Calculated properties

Q: What does hybrid DFT (HSE06) give for YOsO4 [P2_1/c]?
A: The formation energy from the elements is -2.17 eV/atom.

Q: What does PBEsol+DMFT at 600 K with a fixed double counting, paramagnetic give for TiMn2 [Cmcm] (double counting: fixed, bands: pbesol, kelvin: 600)?
A: The PM-state E_gap (DMFT) is 0.0 eV, the mass renormalisation factor within DMFT is 2.05, the γ_DMFT per f.u. is 27.2 mJ/(mol K²), the largest PM-state long-lived site magnetic moment along one axis calculated with DMFT is 1.11 μB and the maximum DMFT instantaneous local moment √⟨m_z²⟩ is 2.37 μB.

Task: estimate the DFT (r2SCAN) result for Sc2WO5 [C2/m].
Answer: volume per atom 11.6 Å^3/atom

Q: What does DFT (r2SCAN) give for V3W5Cu2 [P4/mmm]?
A: The formation energy from the elements is 0.16 eV/atom.

Q: What does DFT (r2SCAN) give for Mg3TiO5 [R-3m]?
A: The theoretical bandgap is 4.21 eV.

Q: What does r2SCAN+rVV10 give for V2SiSe5 [C2/m]?
A: The ρ is 4.90 g/cc, the signed distance to the hull of all other phases (positive above) is 44 meV/atom, the cohesive energy E_c is 4.30 eV/atom and the density of states at the Fermi level is 0.19 per eV per atom.

Task: estimate the r2SCAN+rVV10 result for Mg2Fe2Se5 [Pbcm].
Answer: maximum on-site magnetic moment 3.06 μB, saturation magnetization 0.00 T, magnitude of the spin polarization at the Fermi level 0.00 % and energy by which FM order is favored over the best competing order -407 meV per magnetic atom

Q: What does r2SCAN+DMFT at 600 K give for ScCrO4 [I41/amd] (double counting: following, bands: r2scan, kelvin: 600)?
A: The proportion of states on the magnetic ions at that gap's poorer edge is 0.00 %.

Q: What does r2SCAN+U give for Na2MoTcO6 [Fm-3m]?
A: The ρ is 4.86 g/cc, the signed distance to the hull of all other phases (positive above) is 58 meV/atom and the density of states at the Fermi level is 0.09 per eV per atom.

Task: estimate the DFT (r2SCAN) result for Mn5Rh4Pt [R-3m].
Answer: energy required to release solid manganese 0.81 eV per Mn atom

Q: What does DFT (r2SCAN) give for La3Ru7 [P-6]?
A: The volume per atom is 20.4 Å^3/atom.

Task: estimate the r2SCAN+rVV10 result for CuTiO2(TeO3) [P-1].
Answer: ρ 5.08 g/cc, signed distance to the hull of all other phases (positive above) 114 meV/atom and cohesive energy E_c 5.01 eV/atom